Computed values

Al/F co-substituted polar orthorhombic ZrO$_2$, Al at 3.12% of the cation sublattice and F at 1.56% of the anion sublattice, zero stress, one Zr$_{31}$AlO$_{63}$F SQS supercell, coherent switching, oxygen moving across the cation planes, Pbcm pathway / r²SCAN+rVV10 (remark: not checked against measurements) / switching barrier: 124.8 meV per formula unit / energy of the reversed state relative to the start, with the dopants left in place: 0.1 meV per formula unit / spontaneous polarization (half the charge switched along c): 68.9 μC/cm²
Sc-substituted wurtzite AlN (16.7% cation-site substitution), (0001) film, 0% biaxial strain, Al$_{40}$Sc$_8$N$_{48}$ SQS cell, homogeneous polarization switching via the h-BN-like structure / r²SCAN+rVV10 (remark: not checked against measurements) / switching barrier: 330.3 meV per formula unit / energy of the reversed state relative to the start, with the dopants left in place: 1.1 meV per formula unit
HfO$_2$ (Pca2₁) doped with Ce at 6.25% of the cation sublattice, Hf$_{30}$Ce$_2$O$_{64}$ SQS (one configuration), (001) film strained biaxially by +2%, collective polarization reversal with role reversal of polar and spacer layers / HSE06 on r²SCAN+rVV10 geometries (remark: not checked against measurements; the path passes a structure below both polar states; may be too low, as this method's own top may lie elsewhere) / switching barrier: 10.9 meV per formula unit
polar orthorhombic (Pca21) Hf0.5Zr0.5O2 with Y on 3.12% of the cation sites, Sc on 3.12% of the cation sites and compensating vacancies on 1.56% of the O sites, stress-free, one quasi-random Hf15Zr15YScO63 cell, uniform polarization reversal through the tetragonal structure / r²SCAN+rVV10 (remark: not checked against measurements) / switching barrier: 47.1 meV per formula unit / energy of the reversed state relative to the start, with the dopants left in place: 9.8 meV per formula unit / spontaneous polarization (half the charge switched along c): 49.6 μC/cm²
La/F co-substituted polar orthorhombic Hf$_{0.5}$Zr$_{0.5}$O$_2$, La at 12.5% of the cation sublattice and F at 6.25% of the anion sublattice, fully relaxed, one Hf$_{14}$Zr$_{14}$La$_4$O$_{60}$F$_4$ SQS, uniform switching through the tetragonal P4_2/nmc structure / r²SCAN+rVV10 (remark: not checked against measurements; the tetragonal structure is distorted) / switching barrier: 47.3 meV per formula unit / energy of the reversed state relative to the start, with the dopants left in place: 31.0 meV per formula unit / spontaneous polarization (half the charge switched along c): 41.0 μC/cm²
Pca2_1 Hf$_{0.5}$Zr$_{0.5}$O$_2$:(Y,Ge) with 6.25% Y and 3.12% Ge on the cation sublattice and 1.56% charge-compensating V_O on the O sublattice, at zero stress, one Zr$_{15}$Hf$_{14}$Y$_2$GeO$_{63}$ SQS realization, spatially uniform switching, roles of polar and spacer layers exchanged / r2SCAN (remark: not checked against measurements) / switching barrier: 38.0 meV per formula unit / energy of the reversed state relative to the start, with the dopants left in place: 22.0 meV per formula unit / spontaneous polarization (half the charge switched along c): 44.2 μC/cm²
polar Pca2₁ phase of Hf$_{0.5}$Zr$_{0.5}$O$_2$ with 3.12 cat.% Mg and compensating vacancies on 1.56% of O sites, (111) epitaxial film, +1% biaxial strain, alloy modeled by one Zr$_{16}$Hf$_{15}$MgO$_{63}$ SQS, polarization reversal of 32 formula units along the lowest path found without constraints / HSE06 on r²SCAN+rVV10 geometries (remark: not checked against measurements; the saddle is unconfirmed) / switching barrier: 38.4 meV per formula unit
wurtzite-type AlN with magnesium substituted on 16.7% and tantalum on 8.33% of the cation sites, (0001) epitaxial film, 0% biaxial strain, alloy modeled by one Al$_{36}$Mg$_8$Ta$_4$N$_{48}$ SQS, polarization reversal of 48 formula units along the lowest path found without constraints / PBEsol (remark: not checked against measurements) / switching barrier: 79.5 meV per formula unit
wurtzite Al$_{0.67}$Sc$_{0.33}$N in which Mg replaces 6.25% of the cations and 2.08% of the N sites are left vacant for charge compensation, stress-free, single Al$_{29}$Sc$_{16}$Mg$_3$N$_{47}$ special quasirandom structure, lowest-barrier path found without constraints for polarization reversal in 48 formula units / r²SCAN+rVV10 (remark: not checked against measurements) / switching barrier: 59.6 meV per formula unit
polar orthorhombic (Pca21) HfO2 with Ti on 6.25% of the cation sites, (111) film at +3% biaxial strain, one quasi-random Hf30Ti2O64 cell, uniform polarization reversal with the polar and spacer layers swapping roles / LDA (remark: not checked against measurements) / switching barrier: 61.9 meV per formula unit / energy of the reversed state relative to the start, with the dopants left in place: 0.0 meV per formula unit / spontaneous polarization (half the charge switched along c): 45.3 μC/cm²
wurtzite Al0.67Sc0.33N with In on 8.33% of the cation sites, stress-free, one quasi-random Al28Sc16In4N48 cell, lowest unconstrained path found for polarization reversal in 48 formula units / LDA (remark: not checked against measurements) / switching barrier: 63.5 meV per formula unit
Nb/N co-substituted polar orthorhombic ZrO$_2$, Nb at 12.5% of the cation sublattice and N at 6.25% of the anion sublattice, at zero stress, one Zr$_{28}$Nb$_4$O$_{60}$N$_4$ SQS realization, spatially uniform switching, roles of polar and spacer layers exchanged / r2SCAN (remark: not checked against measurements) / switching barrier: 55.6 meV per formula unit / energy of the reversed state relative to the start, with the dopants left in place: 29.9 meV per formula unit / spontaneous polarization (half the charge switched along c): 53.4 μC/cm²
In-substituted wurtzite Al$_{0.75}$Sc$_{0.25}$N (2.08% cation-site substitution), stress-free, single Al$_{35}$Sc$_{12}$InN$_{48}$ special quasirandom structure, lowest-barrier path found without constraints for polarization reversal in 48 formula units / LDA (remark: not checked against measurements) / switching barrier: 76.3 meV per formula unit
lanthanum-doped wurtzite AlN (8.33% of cation sites) with dopants only in alternate basal planes, Al$_{44}$La$_4$N$_{48}$ cell relaxed to zero stress, spatially uniform P reversal passing through the layered hexagonal configuration / HSE06 on r²SCAN+rVV10 geometries (remark: not checked against measurements) / switching barrier: 318.3 meV per formula unit
wurtzite AlN carrying Hf on the cation sublattice at 4.17% site occupancy and C on the anion sublattice at 4.17% site occupancy, zero stress, one Al$_{46}$Hf$_2$C$_2$N$_{46}$ SQS supercell, coherent switching path through the planar layered-hexagonal structure / r²SCAN+rVV10 (remark: not checked against measurements) / switching barrier: 205.2 meV per formula unit / energy of the reversed state relative to the start, with the dopants left in place: 7.3 meV per formula unit / spontaneous polarization (half the charge switched along c): 129.7 μC/cm²
Mg-substituted wurtzite ZnO (33.3% cation-site substitution), (0001) epitaxial film, -3% biaxial strain, alloy modeled by one Zn$_{32}$Mg$_{16}$O$_{48}$ SQS, polarization reversal of 48 formula units along the lowest path found without constraints / HSE06 on r²SCAN+rVV10 geometries (remark: not checked against measurements) / switching barrier: 58.8 meV per formula unit
ZrO$_2$ (Pca2₁) doped with Si at 6.25% of the cation sublattice, uniform cation-plane-crossing switching path through Pbcm (oxygen crosses), (111) film, ε$_{biax}$ = +1%, one quasirandom Zr$_{30}$Si$_2$O$_{64}$ cell / r²SCAN+rVV10 (remark: not checked against measurements; the polar phase is strongly distorted) / switching barrier: 185.6 meV per formula unit / energy of the reversed state relative to the start, with the dopants left in place: 2.7 meV per formula unit / spontaneous polarization (half the charge switched along c): 80.9 μC/cm² / spontaneous polarization (normal to the film): 46.7 μC/cm²
Gd-substituted wurtzite AlN (16.7% cation-site substitution), (0001) epitaxial film, -3% biaxial strain, alloy modeled by one Al$_{40}$Gd$_8$N$_{48}$ SQS, polarization reversal of 48 formula units along the lowest path found without constraints / PBEsol (remark: not checked against measurements) / switching barrier: 64.2 meV per formula unit
wurtzite Al0.75Sc0.25N with Ge on 18.8% of the cation sites and compensating vacancies on 6.25% of the cation sites, stress-free, one quasi-random Al24Sc12Ge9N48 cell, lowest unconstrained path found for polarization reversal in 48 formula units / LDA (remark: not checked against measurements) / switching barrier: 51.7 meV per formula unit
HfO$_2$:(Al,Ta) in the polar Pca2₁ phase, on 12.5% and 12.5% of cation sites respectively, fully relaxed, one Hf$_{24}$Al$_4$Ta$_4$O$_{64}$ SQS, uniform switching through the tetragonal P4_2/nmc structure / PBEsol (remark: not checked against measurements; the tetragonal structure is no minimum here, so the path may pass by others) / switching barrier: 35.3 meV per formula unit / energy of the reversed state relative to the start, with the dopants left in place: -8.9 meV per formula unit / spontaneous polarization (half the charge switched along c): 37.1 μC/cm²
wurtzite-type GaN with calcium substituted on 16.7% and tantalum on 8.33% of the cation sites, zero stress, one Ga$_{36}$Ca$_8$Ta$_4$N$_{48}$ SQS supercell, coherent switching path through the planar layered-hexagonal structure / r²SCAN+rVV10 (remark: not checked against measurements) / switching barrier: 321.7 meV per formula unit / energy of the reversed state relative to the start, with the dopants left in place: 16.4 meV per formula unit / spontaneous polarization (half the charge switched along c): 122.9 μC/cm²
polar orthorhombic (Pca21) Hf0.5Zr0.5O2 with Ce on 6.25% of the cation sites, (001) film at -2% biaxial strain, one quasi-random Hf15Zr15Ce2O64 cell, uniform polarization reversal with oxygen crossing the cation planes, through Pbcm / HSE06 on r²SCAN+rVV10 geometries (remark: not checked against measurements) / switching barrier: 151.3 meV per formula unit
Hf$_{0.5}$Zr$_{0.5}$O$_2$ (Pca2₁) doped with Ti at 25% of the cation sublattice, at zero stress, one Hf$_{12}$Zr$_{12}$Ti$_8$O$_{64}$ SQS realization, spatially uniform switching, roles of polar and spacer layers exchanged / r²SCAN+rVV10 (remark: not checked against measurements) / switching barrier: 16.9 meV per formula unit / energy of the reversed state relative to the start, with the dopants left in place: -12.9 meV per formula unit / spontaneous polarization (half the charge switched along c): 44.8 μC/cm²
wz-ZnO with In and compensating vacancies on 4.17% and 2.08% of the cation lattice sites, respectively, zero stress, one Zn$_{45}$In$_2$O$_{48}$ SQS supercell, coherent switching path through the planar layered-hexagonal structure / HSE06 on r²SCAN+rVV10 geometries (remark: not checked against measurements) / switching barrier: 105.6 meV per formula unit
Pca2_1 HfO$_2$:(Al,Ge) with 12.5% Al and 6.25% Ge on the cation sublattice and 3.12% charge-compensating V_O on the O sublattice, fully relaxed, one Hf$_{26}$Al$_4$Ge$_2$O$_{62}$ SQS, uniform switching through the tetragonal P4_2/nmc structure / LDA (remark: not checked against measurements; the polar phase is strongly distorted; the tetragonal structure is distorted) / switching barrier: 40.0 meV per formula unit / energy of the reversed state relative to the start, with the dopants left in place: 22.6 meV per formula unit / spontaneous polarization (half the charge switched along c): 35.5 μC/cm²
Nb/N co-substituted polar orthorhombic HfO$_2$, Nb at 3.12% of the cation sublattice and N at 1.56% of the anion sublattice, fully relaxed, one Hf$_{31}$NbO$_{63}$N SQS, uniform switching through the tetragonal P4_2/nmc structure / LDA (remark: not checked against measurements) / switching barrier: 75.7 meV per formula unit / energy of the reversed state relative to the start, with the dopants left in place: -1.5 meV per formula unit / spontaneous polarization (half the charge switched along c): 56.8 μC/cm²
o-HfO$_2$ (Pca2₁, polar), (011) film, ε$_{biax}$ = +3%, homogeneous ferroelectric switching, layer-swapping path (polar to spacer, spacer to polar) / PBEsol (remark: not checked against measurements) / switching barrier: 53.6 meV per formula unit / spontaneous polarization (half the charge switched along c): 44.7 μC/cm²
wurtzite-type AlN with calcium substituted on 16.7% and vanadium on 8.33% of the cation sites, stress-free, single Al$_{36}$Ca$_8$V$_4$N$_{48}$ special quasirandom structure, lowest-barrier path found without constraints for polarization reversal in 48 formula units / PBEsol (remark: not checked against measurements) / switching barrier: 69.8 meV per formula unit
polar orthorhombic (Pca21) Hf0.5Zr0.5O2, stress-free, one quasi-random Hf16Zr16O64 cell, uniform polarization reversal with the polar and spacer layers swapping roles / PBEsol (remark: not checked against measurements; another path to the same state is lower) / switching barrier: 97.3 meV per formula unit
polar Pca2₁ phase of Hf$_{0.5}$Zr$_{0.5}$O$_2$ with 6.25 cat.% Gd and compensating vacancies on 1.56% of O sites, (001) film, +1% biaxial strain, Hf$_{15}$Zr$_{15}$Gd$_2$O$_{63}$ SQS cell, homogeneous polarization switching via the tetragonal phase / r²SCAN+rVV10 (remark: not checked against measurements; the tetragonal structure is no minimum here, so the path may pass by others) / switching barrier: 52.6 meV per formula unit / energy of the reversed state relative to the start, with the dopants left in place: 20.5 meV per formula unit / spontaneous polarization (half the charge switched along c): 45.4 μC/cm²
HfO$_2$ (Pca2₁) doped with Ti at 18.8% of the cation sublattice, zero stress, one Hf$_{26}$Ti$_6$O$_{64}$ SQS supercell, coherent switching, oxygen moving across the cation planes, Pbcm pathway / LDA (remark: not checked against measurements) / switching barrier: 115.7 meV per formula unit / energy of the reversed state relative to the start, with the dopants left in place: -1.3 meV per formula unit / spontaneous polarization (half the charge switched along c): 67.7 μC/cm²
wurtzite Al0.75Sc0.25N with La on 8.33% of the cation sites, stress-free, one quasi-random Al32Sc12La4N48 cell, uniform polarization reversal through the layered hexagonal structure / LDA (remark: not checked against measurements) / switching barrier: 136.4 meV per formula unit / energy of the reversed state relative to the start, with the dopants left in place: 22.8 meV per formula unit / spontaneous polarization (half the charge switched along c): 110.4 μC/cm²